DFT results

Crystal; System; Theory; Remark; Result
H-covered Si(111) surface, apart from the reacting sites; reaction SiH2Cl2(g) → SiHCl2* + H* (dissociative adsorption) at two neighbouring top atoms (bare Si and bare Si), 1.15 nm² cell; transition-state theory on RPBE//r2SCAN+rVV10; r2SCAN+rVV10 missed its lab check on barriers; "common logarithm of the barrier-crossing frequency per free site, in s⁻¹, from the gas at 1 Torr and 400 °C -0.5; common logarithm of the barrier-crossing frequency per free site, in s⁻¹, from the gas at 1 Torr and 600 °C 0.1; common logarithm of the barrier-crossing frequency per free site, in s⁻¹, from the gas at 1 Torr and 800 °C 0.5; common logarithm of the barrier-crossing frequency per free site, in s⁻¹, from the gas at 1 Torr and 1000 °C 0.9"
otherwise H-saturated Ge(001)(2×1); reaction Si2H6(g) → SiH3* + SiH3* (dissociative adsorption) at the two atoms of one dimer (bare Ge and bare Ge), 2.56 nm² cell; transition-state theory on HSE06-D3(BJ)//r2SCAN+rVV10 with a ωB97M-V cluster correction; r2SCAN+rVV10 missed its lab check on barriers; "common logarithm of the barrier-crossing frequency per free site, in s⁻¹, from the gas at 1 Torr and 300 °C 2.5; common logarithm of the barrier-crossing frequency per free site, in s⁻¹, from the gas at 1 Torr and 400 °C 2.4; common logarithm of the barrier-crossing frequency per free site, in s⁻¹, from the gas at 1 Torr and 500 °C 2.3; log10 k_ads→TS (k in s⁻¹) at 300 °C 8.7; log10 k_ads→TS (k in s⁻¹) at 400 °C 9.1; log10 k_ads→TS (k in s⁻¹) at 500 °C 9.5"
Si0.5Ge0.5(100) with each Si–Ge dimer capped by OH at Si and H at Ge, alternating sides along the row; etch step (*Ge)2(*GeH)Si(OH) + HBr(g) → (*Ge)2(*GeH)SiBr + H2O(g) (HBr replacing OH), at the Si that starts bonded to O at 1.66, Ge at 2.39, Ge at 2.39 and Ge at 2.46 Å, whose 1.66 Å bond breaks, 1.22 nm² cell; transition-state theory on HSE06-D3(BJ)//r2SCAN+rVV10 with a ωB97M-V cluster correction; "r2SCAN+rVV10 missed its lab check on barriers; one random arrangement of the alloy"; "log10 of the elementary-step rate per free surface site in s⁻¹ from the gas at p = 1 Torr and T = 25 °C -4.4; log10 of the elementary-step rate per free surface site in s⁻¹ from the gas at p = 1 Torr and T = 250 °C -1.6; log10 of the elementary-step rate per free surface site in s⁻¹ from the gas at p = 1 Torr and T = 600 °C -0.1; log10 of the elementary-step rate constant in s⁻¹ from the adsorbed state at T = 25 °C -0.1; log10 of the elementary-step rate constant in s⁻¹ from the adsorbed state at T = 250 °C 5.2; log10 of the elementary-step rate constant in s⁻¹ from the adsorbed state at T = 600 °C 8.0"
bare α-quartz SiO2(0001), closed by siloxane bridges; reaction BCl3 → BCl2* + Cl* (dissociative adsorption), 1.44 nm² cell; transition-state theory on HSE06-D3(BJ)//r2SCAN+rVV10 with a ωB97M-V cluster correction; "r2SCAN+rVV10 missed its lab check on barriers; may be largely strain"; "common logarithm of the reaction rate in s⁻¹ per open site under 1 Torr of reactant gas at 100 °C -40.8; common logarithm of the reaction rate in s⁻¹ per open site under 1 Torr of reactant gas at 200 °C -32.0; common logarithm of the reaction rate in s⁻¹ per open site under 1 Torr of reactant gas at 300 °C -26.2; common logarithm of the reaction rate in s⁻¹ per open site under 1 Torr of reactant gas at 400 °C -22.1; log10 surface reaction rate constant (s⁻¹, from the adsorbed state, 100 °C) -35.0; log10 surface reaction rate constant (s⁻¹, from the adsorbed state, 200 °C) -25.2"
Si2N2O (amorphous, surface groups per nm²: 1.7 NH2, 3.4 OH, 3.4 NH); etch step (*NH)2(*O)SiF + H2O(g) → (*NH)(*O)SiF(OH) + *NH2 (H2O breaking the Si-N back bond), at the Si that starts bonded to F at 1.59, O at 1.64, N at 1.69 and N at 1.71 Å, whose 1.71 Å bond breaks, 1.18 nm² cell; transition-state theory on RPBE//r2SCAN+rVV10; "r2SCAN+rVV10 missed its lab check on barriers; its edge-sharing tetrahedra may be unusually reactive; one patch of a glass that a learned potential made; one site of one small amorphous model; the surface is metastable, as it has a lower form"; "log10 of the elementary-step rate per free surface site in s⁻¹ from the gas at p = 1 Torr and T = 25 °C -19.5; log10 of the elementary-step rate per free surface site in s⁻¹ from the gas at p = 1 Torr and T = 250 °C -10.4; log10 of the elementary-step rate per free surface site in s⁻¹ from the gas at p = 1 Torr and T = 600 °C -5.4"
clean Si(001)-(2×1) surface; "reaction SiH4(g) → SiH3* + H* (dissociative adsorption; SiH3 goes to the Si atom and H to the Ga atom) at the two atoms of one dimer (bare Si and bare Ga), 2.36 nm² cell"; transition-state theory on rev-vdW-DF2//r2SCAN+rVV10; "r2SCAN+rVV10 missed its lab check on barriers; a lower path may exist"; "common logarithm of the barrier-crossing frequency per free site, in s⁻¹, from the gas at 1 Torr and 400 °C 0.3; common logarithm of the barrier-crossing frequency per free site, in s⁻¹, from the gas at 1 Torr and 600 °C 1.1; common logarithm of the barrier-crossing frequency per free site, in s⁻¹, from the gas at 1 Torr and 800 °C 1.6; common logarithm of the barrier-crossing frequency per free site, in s⁻¹, from the gas at 1 Torr and 1000 °C 1.9; log10 k_ads→TS (k in s⁻¹) at 400 °C 7.2; log10 k_ads→TS (k in s⁻¹) at 600 °C 8.4"
bare amorphous InGaZnO4; etch step CHF3(g) → CHF2 (on 1 O) + F (on 1 Ga) (CHF3 breaking its C-F bond), 1.16 nm² cell; transition-state theory on ωB97M-V//r2SCAN+rVV10; "not checked against measurements; a lower path may exist; one patch of a glass that a learned potential made"; "log10 of the gas-surface reaction rate per open site in s⁻¹ at 1 Torr and 250 °C, gas phase as the initial state -11.5; log10 of the gas-surface reaction rate per open site in s⁻¹ at 1 Torr and 600 °C, gas phase as the initial state -5.7; log10 k_ads→TS (s⁻¹) at 25 °C, adsorbed state as reactant -22.8; log10 k_ads→TS (s⁻¹) at 250 °C, adsorbed state as reactant -7.5; log10 k_ads→TS (s⁻¹) at 600 °C, adsorbed state as reactant 0.8"
otherwise H-covered 4H-SiC(000-1); reaction SiH2(g) + CH3* → CH2(SiH3)* (insertion in a surface bond) at a surface C atom, a neighbouring C bears H, 0.98 nm² cell; transition-state theory on RPBE//r2SCAN+rVV10; "not checked against measurements; a structure isn't fully relaxed"; "common logarithm of the barrier-crossing frequency per free site, in s⁻¹, from the gas at 1 Torr and 1100 °C 0.0; common logarithm of the barrier-crossing frequency per free site, in s⁻¹, from the gas at 1 Torr and 1350 °C 0.5; common logarithm of the barrier-crossing frequency per free site, in s⁻¹, from the gas at 1 Torr and 1600 °C 0.9"